Computed values

Calculations on CF3C(O)CO* → CC(CF3)O* + O* on Ir(100) with RPBE//rev-vdW-DF2 yield a barrier height from the adsorbed reactant to the transition state of 1.06 eV. With r²SCAN with HSE06 band edges, we obtain for a gold substitutional on lanthanum (AuLa) in rhombohedral AlLaO3 (R-3c) (remark: a lower state may be missing; such peaks were too low in GaN) a luminescence band maximum for radiative capture of an electron by the defect with charge 0 of 2.11 eV. Calculations on the reactant adduct in the vapor-phase protolysis step Ta(CH3)2Cl3 + HCl → Ta(CH3)Cl4 + CH4 (singlet) with ωB97X-D3(BJ) yield an entropy minus the summed entropies of the isolated reactants, all at 1 bar and 298 K of -114.9 J/(mol K) and a Hirshfeld charge of the first reactant fragment of 0.02 e. Calculations on an O atom (bonded to 3 In and 1 Ga; to 2 In and 1 Ga without the defect; 2.67 Å from the defect) at an O vacancy with one H 3.9 Å away (charge -1; as H on metal; the missing O was bonded to 1 In and 2 Ga; the metals nearest to the vacant site are In at 1.4 Å, Ga at 1.7 Å, Zn at 2.2 Å, Ga at 2.8 Å and Zn at 3.6 Å) in amorphous In-Ga-Zn oxide (In:Ga:Zn = 1:2:1) with DFT-r2SCAN (remark: such values missed their lab check; a learned potential made the glass; metals trap two of the electrons, and in HSE06 such forms are almost never as stable as charge +1; the sign means little, as η is near 1) yield a ¹⁷O quadrupolar coupling constant C_Q of 2.26 MHz and an asymmetry parameter of the nuclear quadrupole interaction of 0.93. With binary-encounter-Bethe (BEB) theory on G0W0 levels//ωB97X-D3(BJ), we obtain for gaseous HfCp(OH)3 (name: (cyclopentadienyl)trihydroxohafnium) (remark: not checked against measurements) a total electron-impact ionization cross section at 10 eV of 0.261 Å², a total electron-impact ionization cross section at 12 eV of 1.16 Å², a total electron-impact ionization cross section at 15 eV of 3.62 Å², a total electron-impact ionization cross section at 20 eV of 8.32 Å², a total electron-impact ionization cross section at 30 eV of 15.1 Å² and a total electron-impact ionization cross section at 50 eV of 21.0 Å². Calculations on decohesion between adjacent (111) planes in InAs (F-43m) (cut between atomic planes 2.65 Å apart, with In outermost on one side and As on the other) with r²SCAN+rVV10 on r²SCAN geometries (remark: not checked against measurements) yield a σ_max of the rigid traction–separation curve (estimated at the r²SCAN peak position) of 13.7 GPa. Calculations on iron impurity atoms dissolved in RuSi (Pm-3m) (rich limits set by the pure elements or spontaneous vacancies, ignoring other compounds) with RPBE on r²SCAN geometries (remark: the same calculation in r2SCAN missed its lab check) yield an activation energy for Si-vacancy-mediated diffusion at equilibrium under Ru-rich conditions, referenced to the most stable site of 3.31 eV and an equilibrium E_a for Si-vacancy-assisted diffusion from the ground-state site, Si-rich of 4.73 eV. Calculations on the band of the symmetric stretch of H bonded to B and Mo (mixed with the antisymmetric stretch of H bonded to B and Mo; the highest in wavenumber of 3 such; one mode per cell) at the reacting site after the step BH3 → BH2* + H* on bare Mo(110) surface (1.1 nm² cell) with rev-vdW-DF2 (remark: such values missed their lab check in r2SCAN+rVV10; the product may have lower forms) yield a band position (harmonic approximation) of 2257 cm^-1. Calculations on an O atom (bonded to 1 H at 0.96 Å, 1 In at 2.14 Å and 1 Zn at 2.26 Å; bonded to the added H; 4.7 Å into the amorphous InGaZnO4 from the interface) at C on O's site with added H (charge +5; 2.7 Å into the amorphous InGaZnO4 from the interface) in a stack of a-Al2O3/a-InGaZnO4 stack with HSE06 ΔSCF (remark: atoms' shifts narrowly missed their lab check; one small model of the interface; includes a wider rearrangement of the stack; atoms move off their sites) yield an O 1s core-level shift with respect to the mean binding energy in the interior of a-InGaZnO4 without the defect of 1.87 eV. With r²SCAN+rVV10//rev-vdW-DF2, we obtain for Mo((CH3)3CN)2(N(CH3)2)2 adsorbed on Si-terminated tetragonal MoSi2(112) precovered with 3.6 I per nm² (1.65 nm² cell) (remark: the same calculation in rev-vdW-DF2 missed its lab check on clean surfaces; it binds differently on the clean surface) an adsorption energy difference from the bare surface (positive if weaker) of 0.36 eV. Calculations on a surface O atom (bonded to 3 Hf; 4.7 Å below the adsorbate-free surface's top heavy atom; one of 2 alike) beside intact adsorbed TaCl5 on fluorinated m-HfO2(-111) slab with 18.3 F atoms per nm² of surface (coverage 0.76 per nm²) with HSE06 ΔSCF on r²SCAN+rVV10 geometries (remark: its lab check passed, but had no case like this; the surface is metastable, as it has a lower form; partly dissociated, with a bond stretched by over 18%; a bond of the surface opens) yield an E_B(O 1s) (adsorbate-free surface E_vac = 0, calibrated to one experimental line) of 537.50 eV and a ΔBE(O 1s) vs. the substrate peak of -0.44 eV. Calculations on a Zn atom (bonded to 3 O; to 4 O without the defect; 1.58 Å from the defect) at an O vacancy (charge 0; the missing O was bonded to 1 Ga and 2 Zn; nearest metals Zn at 1.6 Å, Zn at 1.6 Å, Ga at 1.6 Å, Zn at 3.3 Å and Zn at 3.4 Å) in amorphous Ga-Zn oxide (Ga:Zn = 1:2) with LAK on r²SCAN geometries (remark: such values missed their lab check; a learned potential made the glass) yield a nuclear quadrupole coupling constant C_Q of ⁶⁷Zn of -15.5 MHz.